Simulation summary

According to PBEsol on HSE06 geometries, a defect pair of a Ca-on-Al substitution and a Zn-on-Al substitution in wurtzite AlN (P63mc) (charge -1, spin 1/2, about Cs symmetry, nucleus: N with 2 Al at 1.85 to 1.86 Å, 1 Zn at 2.03 Å and 1 Ca at 2.19 Å, with the most spin) has an isotropic ¹⁴N hfcc of 16.4 MHz, a ¹⁴N anisotropic hyperfine constant b (A∥ = a + 2b) of 25.7 MHz, a ¹⁴N nuclear quadrupole coupling constant of 3.55 MHz and a net unpaired spin inside the atomic Voronoi polyhedron of 0.547 electrons.